Compound  Space group  Case  Method  Result
Cu3ZnSb2  P-4m2  -  r2SCAN  net magnetic moment μ 0.00 Bohr magnetons per atom
BaIn2Sb2  P63/mmc, hexagonal  -  r2SCAN  calculated density 5.64 g/cc; formation energy with respect to competing phases -19 meV/atom; cohesive energy Ec 3.07 eV atom⁻¹; electronic density of states at the Fermi level N(EF) 0.00 per eV per atom
iron(III) vanadate  P31c, trigonal  -  r2SCAN+U  net magnetic moment μ 0.00 Bohr magnetons per atom
Cs2HfO3  Cmcm, orthorhombic  -  HSE06  theoretical band gap 4.61 eV
CaMg2Sb2  P-3m1  -  HSE06  theoretical band gap 1.35 eV
Li16Mn6SeO23  Cm, monoclinic  -  r2SCAN+U  average volume per atom 9.0 Å^3/atom
RbAgZrTe3  P21/m, monoclinic  -  r2SCAN+rVV10  formation energy -0.95 eV atom⁻¹
MgAu2Sn  Fm-3m  -  PBE  formation energy -0.32 eV atom⁻¹
scheelite-type yttrium chromate(V)  -  double counting: following, kelvin: 600  PBEsol+DMFT at 600 K, paramagnetic  PM-phase electronic gap within DMFT 0.0 eV; largest screened local moment along one axis from paramagnetic DMFT 1.0 Bohr magnetons; largest unscreened (instantaneous) local moment along one axis within DMFT 1.80 Bohr magnetons
V3Co  Pm-3n, cubic  -  PBE  average volume per atom 12.6 Å^3/atom
LiMg2HgF6  R-3, rhombohedral  -  HSE06  theoretical lowest direct bandgap 4.90 eV
RbPH2  P21/m, monoclinic  -  G₀W₀@r2SCAN  theoretical direct–fundamental quasiparticle gap difference (G₀W₀, electron–hole interaction neglected) 0.00 eV